{"compound": "Sn2Ge5C", "space_group": "Pm", "method": "LAK", "density of states within about 0.4 eV of the Fermi level [states/eV per atom]": 0.109}